MgCd2Zn4S7 (space group Cm); LDA; calculated widest band gap in the vicinity of the Fermi level 1.786 eV; calculated occupied-unoccupied gap 1.786 eV
YMn2GeSi, thin film exposing the (100) face, about 8 Å thick, with Fe for the outermost Mn; r²SCAN; density of states within about 0.2 eV of the Fermi energy 0.648 states/eV per atom; spin polarisation in the vicinity of the Fermi level -14.08 %; maximum atom-resolved spin moment 3.103 μB
CuSnO3 (space group R-3); GGA-PBEsol; formation energy from the elements -1.16 eV/atom
RaO, thin film exposing the (11-20) face, about 12 Å thick, with Sr for the outermost Ra; r²SCAN; electron affinity χ 0.66 eV
FeIrPt6 (space group I4/mmm); GGA-PBEsol; a-axis length 3.859 Å; cell parameter along the c axis 15.63 Å; D_calc 20.25 g cm⁻³; average nearest-neighbor distance 2.691 Å; shortest nearest-neighbor distance 2.678 Å
Na2AgCl3 (space group C2/m); N12; K_0 32 GPa
(110)-oriented Cu2SnSSe2 surface (space group Cmc21), 17.6 Å film; optPBE-vdW; valence band maximum below the vacuum level 5.21 eV
V2O3 (space group R-3); r²SCAN (remark: doubtful: it relaxed to a cell whose proportions differ from the given one's by over 8%); magnetic moment 0.80 μB/atom